r2SCAN+rVV10 run on Al2As3GaSi2 (space group P6_3mc, hexagonal) finished: B0 = 81 GPa
HSE run on GeMnO4 (space group Cmmm, orthorhombic) finished: calculated lowest direct bandgap = 2.62 eV, calculated energy gap including spin-orbit interaction = 2.26 eV